DFT results

Neutral antisite As on the Ga sublattice (site 4 of 4) in monoclinic Ga4InAsSb4 in Cm, monoclinic (30-atom cell, from the pure elements) was studied in DFT (LDA) (remark: doubtful: it includes the strain energy of another functional's geometry), where its defect formation energy equals 1.22 eV.
Within PET-OMat-S (machine-learned potential), a neutral Cu vacancy in orthorhombic IrNiCuS4 in Imma, orthorhombic (28-atom cell, from the pure elements) is found to have a defect formation energy of 0.95 eV.
Within vdW-DF, neutral interstitial C in monoclinic Zn8Ag4La in C2/m, monoclinic (26-atom cell, from the pure elements) (remark: doubtful: it includes the strain energy of another functional's geometry) is found to have a defect formation energy of 1.71 eV.
A neutral Co vacancy in trigonal Co2YP2 in P-3m1, trigonal (30-atom cell, from the pure elements) was studied in MS2 (remark: doubtful: it includes the strain energy of another functional's geometry), where its defect formation energy equals 1.43 eV.
Within DFT (r2SCAN), a neutral Al vacancy in triclinic AlCa2GeAs in P-1, triclinic (30-atom cell, from the pure elements) is found to have a defect formation energy of 1.86 eV.
Within DFT (r2SCAN), neutral antisite Cu on the Pt sublattice (site 1 of 4) in tetragonal Zn2CuPt9 in P4/mmm, tetragonal (48-atom cell, from the pure elements) is found to have a defect formation energy of 0.19 eV.
Within DFT (r2SCAN), a neutral native K interstitial in trigonal RhNaK2H6 in P-3m1, trigonal (30-atom cell, from the pure elements) is found to have a defect formation energy of 1.44 eV.
Within optB88-vdW, a neutral Sn vacancy (site 2 of 3) in triclinic Sn3Au5In6Ag in P1, triclinic (30-atom cell, from the pure elements) (remark: doubtful: it includes the strain energy of another functional's geometry) is found to have a defect formation energy of 0.33 eV.
Neutral antisite As on the P sublattice (site 2 of 2) in orthorhombic In3PAsSb in Pmm2, orthorhombic (24-atom cell, from the pure elements) was studied in vdW-DF (remark: doubtful: it includes the strain energy of another functional's geometry), where its defect formation energy equals 0.11 eV.
Within MACE-MPA-0 (machine-learned potential), a neutral Ti vacancy (site 2 of 2) in orthorhombic Ti3ZrN2 in Amm2, orthorhombic (24-atom cell, from the pure elements) is found to have a defect formation energy of 3.70 eV.
A neutral Ba vacancy in orthorhombic Ga2BaSe2Te2 in Cccm, orthorhombic (42-atom cell, from the pure elements) was studied in DFT (r2SCAN), where its defect formation energy equals 6.89 eV.
A neutral Sc vacancy in trigonal SnTiScN in P-3m1, trigonal (32-atom cell, from the pure elements) was studied in DFT (PBEsol), where its defect formation energy equals 3.61 eV.